We ran PBEsol on the band of the symmetric Si-H stretch of SiH3 bonded to Ge (one mode per cell) at the reacting site after the step SiH3Cl(g) → SiH3* + Cl* (at neighbouring atoms of two dimers in one row (bare Ge and bare Ge)) on otherwise H-covered Si(001)-2×1 (2.4 nm² cell) (remark: not checked against measurements; the product may have lower forms) and found that its out-of-plane IR intensity per cell is 17 km/mol. When the band of the antisymmetric C-H stretch of CH3 bonded to C (4 modes per cell) at the reacting site after the step O-H* + O-Hf(NEtMe)3* → (O)2Hf(NEtMe)2* + HNEtMe (earlier: Hf(NEtMe)4 binds at O-H and loses NEtMe as HNEtMe) on amorphous SiO2 slab bearing 4.1 OH per square nanometer of surface (slab model with a cell area of 1.5 nm²) is calculated with PBEsol (remark: not checked against measurements; one small patch, and a learned potential made the glass; the product may have lower forms; rough, from few k-points), the in-plane IR intensity per cell (x + y) is 63 km/mol.